First-principles data

1. VN (vanadium nitride) (space group P6̄m2, No. 187), vacancy-mediated Mn diffusion, on the V sublattice, in a pair with one V vacancy: r²SCAN net atomic charge of Mn from Bader analysis, lowest-energy state 1.20 e, magnetic moment of Mn in the lowest-energy state 2.64 μB, relaxation volume in the lowest-energy state -1.2 Å³, shortest Mn–N interatomic distance in the most stable configuration 1.95 angstrom
2. V₂N (divanadium nitride) (space group P3̄1m, No. 162), Mnᵢ migration: r²SCAN net atomic charge of Mn from Bader analysis, lowest-energy state -0.98 e, magnetic moment of Mn in the lowest-energy state 0 μB, relaxation volume in the lowest-energy state 13.3 Å³, shortest Mn–V interatomic distance in the most stable configuration 2.02 angstrom
3. NbC (niobium carbide) (space group Fm3̄m, No. 225), vacancy-mediated Mn diffusion, substitutional on the C site, paired with V_C: r²SCAN net Bader charge of the Mn atom in the transition state -0.68 e, local magnetic moment on Mn in the transition state 0 μB, relaxation volume ΔV_rel at the transition state 12.3 Å³, minimum Mn-C distance at the transition state 1.95 angstrom, minimum Mn-Nb distance at the transition state 2.30 angstrom